Simulation summary

Formula, Case, Method, Remark, Si Bader charge (ground state) [e], "Si Bader charge (core-hole state, incl. hole charge) [e]", Adsorbate Bader electron gain in the core-hole state (overstates charge transfer)
bare (0001)-oriented β-Si3N4 surface, "Si atom (bonded to 3 H and Si; 2.1 Å above the adsorbate-free surface's top heavy atom) of intact adsorbed Si2H6, coverage 0.67 per nm²", r²SCAN on r²SCAN+rVV10 geometries, "the surface is metastable, as it has a lower form; at best metastable, as a reacted form is lower", 1.56, 0.87, 0.26